| crystal | system | method | remark | result |
|---|---|---|---|---|
| amorphous SiO2 with 1.4 free OH per nm² | etch step (*O)3Si(OH) + HF(g) → (*O)2SiF(OH) + *OH (HF breaking the Si-O back bond), at the Si that starts bonded to O at 1.62, O at 1.64, O at 1.64 and O at 1.66 Å, whose 1.64 Å bond breaks, 1.45 nm² cell | rev-vdW-DF2//r2SCAN+rVV10 | r2SCAN+rVV10 missed its lab check on barriers; one patch of a glass that a learned potential made; one site of one small amorphous model; the surface is metastable, as it has a lower form | transition-state energy relative to the separated reactants 0.49 eV; backward activation energy E_a,b 0.53 eV |
| a-Al2O3 with an OH site density of 7.2 sites/nm² | reaction [C2H3O2]* + Ru(EtCp)2 → EtCp* + [C2H3O2]Ru(EtCp)* (Ru(EtCp)2 = bis(ethylcyclopentadienyl)ruthenium) at a full inhibitor layer of acetic acid (bound by AcOH + OH* → C2H3O2* + H2O; 5.4 per nm²), 1.11 nm² supercell | r2SCAN+rVV10 | not checked against measurements; from a constrained structure, not a true saddle; one patch of a glass that a learned potential made; the reference layer relaxed to a lower form; the slab has a lower form | transition-state energy relative to the separated reactants 4.35 eV |
| bare W(110) | reaction [C2H5O]* + Hf(MeCp)2Me(OMe) → Me* + [C2H5O]Hf(MeCp)2(OMe) (Hf(MeCp)2Me(OMe) = methoxo(methyl)bis(methylcyclopentadienyl)hafnium) at a full inhibitor layer of ethanol (bound by EtOH → C2H5O* + ½ H2; 6.7 per nm²), 1.48 nm² cell | optB88-vdW//r2SCAN+rVV10 | not checked against measurements; a higher saddle may lie on the way; an inhibitor lifts off the surface, over an unknown barrier; includes a rearrangement of the surface; the top may be a constrained point on the way into the layer | transition-state energy relative to the separated reactants 2.05 eV |
| a-Ta2O5 with an OH site density of 4.7 sites/nm² | reaction MoCl5 → MoCl4* + Cl* at a full inhibitor layer of ethanol (bound by EtOH + OH* → C2H5O* + H2O; 4.7 per nm²), 1.27 nm² supercell | rev-vdW-DF2//r2SCAN+rVV10 | not checked against measurements; an unconfirmed saddle; one patch of a glass that a learned potential made; the slab has a lower form | transition-state energy relative to the separated reactants 0.00 eV; reaction barrier from the adsorbed state 0.47 eV |
| amorphous Si3N4 with 4.3×10¹⁴ cm⁻² NH2 and 4.3×10¹⁴ cm⁻² NH | reaction N-H* + HfCp(NMe2)3 → N-Hf(C5H5)(NMe2)2* + HNMe2 (HfCp(NMe2)3 = (cyclopentadienyl)tris(dimethylamido)hafnium) at a full inhibitor layer of benzotriazole (bound by benzotriazole + NH2* → C6H4N3* + NH3; 3.4 per nm²), less one molecule per cell,, 1.16 nm² supercell | ωB97M-V//r2SCAN+rVV10 | not checked against measurements; its edge-sharing tetrahedra may be unusually reactive; one patch of a glass that a learned potential made; the slab has a lower form | transition-state energy relative to the separated reactants 0.32 eV; reaction barrier from the adsorbed state 1.53 eV; increase in TS energy caused by the inhibitor, relative to the uninhibited surface, each at its best site 0.86 eV; ΔE, separated reactants → adsorbed products 0.02 eV; ΔE_rxn (separated reactants → separated products) 0.04 eV |
| bare TiN(100) | reaction [C4H7O]* + MoCl5 → Cl* + [C4H7O]MoCl4* at a full inhibitor layer of butanal (bound by butanal → C4H7O* + ½ H2; 5.6 per nm²), 1.78 nm² cell | r2SCAN+rVV10 | not checked against measurements; the top may be a constrained point on the way into the layer | transition-state energy relative to the separated reactants 0.05 eV |
| OH-terminated a-MoO3 (4.1 OH/nm²) as a model for molybdenum native oxide | reaction [C6H6N]* + MoCl5 → Cl* + [C6H6N]MoCl4 at a full inhibitor layer of aniline (bound by aniline + OH* → C6H6N* + H2O; 2.7 per nm²), 1.46 nm² supercell | r2SCAN+rVV10 | not checked against measurements; from a constrained structure, not a true saddle; one patch of a glass that a learned potential made | transition-state energy relative to the separated reactants 0.26 eV; reaction barrier from the adsorbed state 1.43 eV |
| hydroxylated ZrO2(-111) in the monoclinic phase, with 4.5 bridging OH/nm² | reaction [C6H5N]H* + Hf(NMe2)4 → [C6H5N]Hf(NMe2)3* + HNMe2 (Hf(NMe2)4 = tetrakis(dimethylamido)hafnium) at a full inhibitor layer of aniline (bound by aniline + OH* → C6H6N* + H2O; 2.3 per nm²), less one molecule per cell,, 1.33 nm² supercell | ωB97M-V//r2SCAN+rVV10 | not checked against measurements; the top may be a constrained point on the way into the layer | transition-state energy relative to the separated reactants -1.10 eV |
| Cu native-oxide surrogate, Cu2O(100) with 5.6 bridging OH per square nanometer | reaction O-H* + MoCl5 → O-MoCl4* + HCl at a full inhibitor layer of acetylacetone (enol) (bound by Hacac + OH* → C5H7O2* + H2O; 2.8 per nm²), less one molecule per cell,, 1.43 nm² supercell | optB88-vdW//r2SCAN+rVV10 | not checked against measurements; an unconfirmed saddle | transition-state energy relative to the separated reactants -1.24 eV; reaction barrier from the adsorbed state 0.93 eV; increase in TS energy caused by the inhibitor, relative to the uninhibited surface, each at its best site 0.49 eV |
| Si4O5N2 (amorphous) | reaction Si-O + H2O → Si-OH + H-O of one molecule with one Si-O bond, attack on Si bonded to 4 O, cleaving one typical 1.62 Å bond to O that bridges 2 Si at 128° | r2SCAN on r2SCAN+rVV10 geometries | barely checked against measurements; a learned potential made the glass; probably about 0.2 eV too low, to judge by coupled cluster on molecules; the highest of 2 saddles | energy of the transition state with respect to the separated reactants (free molecule and glass) 1.83 eV; E_a (from the molecule's lowest state next to the bond) 2.10 eV |
| fluorosilicate glass (SiOF) with 7% F (modelled as Si36F8O68) | reaction Si-F + NH3 → Si-NH2 + HF of one molecule with one Si-F bond, at one 1.58 Å bond picked as typical, with the attacked Si bonded to F at 1.58, O at 1.60, O at 1.62 and O at 1.62 Å, and the leaving F to 1 Si | r2SCAN+rVV10 | barely checked against measurements; the glass is a bond-switching model; probably about 0.2 eV too low, to judge by coupled cluster on molecules | energy of the transition state with respect to the separated reactants (free molecule and glass) 0.86 eV; E_a (from the molecule's lowest state next to the bond) 1.31 eV |
| a-HfO2 with an OH site density of 6.7 sites/nm² | reaction O-H* + Hf(MeCp)2Me2 → O-Hf(MeCp)Me2* + MeCpH (Hf(MeCp)2Me2 = dimethylbis(methylcyclopentadienyl)hafnium) at a full inhibitor layer of butanethiol (bound by BuSH + OH* → C4H9S* + H2O; 3.3 per nm²), less one molecule per cell,, 1.19 nm² supercell | rev-vdW-DF2//r2SCAN+rVV10 | not checked against measurements; an unconfirmed saddle; one patch of a glass that a learned potential made | transition-state energy relative to the separated reactants 0.58 eV; reaction barrier from the adsorbed state 1.41 eV; increase in TS energy caused by the inhibitor, relative to the uninhibited surface, each at its best site 0.45 eV |
| clean Ru(0001) surface | reaction Ru(dmpd)2 → C14H21Ru* + H* (by C-H scission; Ru(dmpd)2 = bis(2,4-dimethylpentadienyl)ruthenium) at a full inhibitor layer of acetylacetone (enol) (bound by Hacac → C5H7O2* + ½ H2; 2.5 per nm²), 1.57 nm² supercell | rev-vdW-DF2//r2SCAN+rVV10 | not checked against measurements; an unconfirmed saddle; the inhibitors move aside, over an unknown barrier | transition-state energy relative to the separated reactants 0.64 eV; reaction barrier from the adsorbed state 1.37 eV; increase in TS energy caused by the inhibitor, relative to the uninhibited surface, each at its best site 3.60 eV |
| a-InGaZnO4 with an OH site density of 6.9 sites/nm² | reaction HfCl4 → HfCl3* + Cl* at a full inhibitor layer of aniline (bound by aniline + OH* → C6H6N* + H2O; 4.3 per nm²), 1.16 nm² supercell | optB88-vdW//r2SCAN+rVV10 | not checked against measurements; an unconfirmed saddle; one patch of a glass that a learned potential made; the slab has a lower form | transition-state energy relative to the separated reactants 0.94 eV; reaction barrier from the adsorbed state 1.61 eV; increase in TS energy caused by the inhibitor, relative to the uninhibited surface, each at its best site 2.64 eV |
| clean Cu(111) surface | reaction [C4H10N]* + Hf(NMe2)4 → NMe2* + [C4H10N]Hf(NMe2)3 (Hf(NMe2)4 = tetrakis(dimethylamido)hafnium) at a full inhibitor layer of butylamine (bound by BuNH2 → C4H10N* + ½ H2; 6.1 per nm²), 1.48 nm² supercell | optB88-vdW//r2SCAN+rVV10 | not checked against measurements; a surface atom is drawn up, over an unknown barrier; an inhibitor lifts off the surface, over an unknown barrier; includes a rearrangement of the surface; the top may be a constrained point on the way into the layer | transition-state energy relative to the separated reactants 2.21 eV |
| SiO2 (amorphous, Si:OH = 6:1, model formula Si36O75H6) | reaction Si-OH + H2 → Si-H + H2O of one molecule with one Si-OH bond, mean value for 3 representative bonds | rev-vdW-DF2 on r2SCAN+rVV10 geometries | barely checked against measurements; the glass is a bond-switching model; probably about 0.2 eV too low, to judge by coupled cluster on molecules | energy of the transition state with respect to the separated reactants (free molecule and glass) 2.22 eV; E_a (from the molecule's lowest state next to the bond) 2.19 eV |